[DFT-r2SCAN] K2Pu2O7 [C2/c]: constant-volume specific heat (Cv, 298 K) = 0.338 J/g·K
[DFT-r2SCAN] Pr2TiO5 [Pnma]: atomic volume = 15.2 Å³/atom
[DFT-r2SCAN] PdGaCrO6 [P42nm], at T = 300 K: wavenumber below which vibrational modes carry 50% of the heat current = 87 cm^-1, wavenumber below which vibrational modes carry 90% of the heat current = 201 cm^-1
[DFT-r2SCAN] Sr3W2O9 [C2/c]: F_vib including zero-point energy at 50 K = 62 meV/atom, F_vib including zero-point energy at 100 K = 59 meV/atom, F_vib including zero-point energy at 200 K = 47 meV/atom, F_vib including zero-point energy at 298 K = 27 meV/atom, F_vib including zero-point energy at 600 K = -71 meV/atom, F_vib including zero-point energy at 1000 K = -257 meV/atom
[r²SCAN with spin–orbit coupling] K2SiAs2 [Ibam]: ratio of electrical conductivity to relaxation time at 900 K without doping = 0.0026 ×10¹⁸ per Ω m s
[DFT-HSE06] PdAu2F6 [P-1]: high-frequency relative permittivity = 4.25, refractive index = 2.06, optical birefringence = 0.792, sub-bandgap reflectance = 0.120, electronic contribution to the polarizability = 15.6 Å³ per formula unit
[DFT-r2SCAN] Ag2CuPtO4 [P2/m], at T = 300 K: median heat-carrier MFP = 6.3 nm, median phonon group velocity (heat-carrying modes) = 2.5 km/s, κ-weighted median phonon relaxation time = 2.6 ps
[r²SCAN with spin–orbit coupling] HfSnO4 [I41md], holes: Seebeck coefficient (1e+18 cm⁻³ doping, 900 K) = 717 μV/K, Seebeck coefficient (1e+19 cm⁻³ doping, 900 K) = 519 μV/K, Seebeck coefficient (1e+20 cm⁻³ doping, 900 K) = 323 μV/K, Seebeck coefficient (1e+21 cm⁻³ doping, 900 K) = 147 μV/K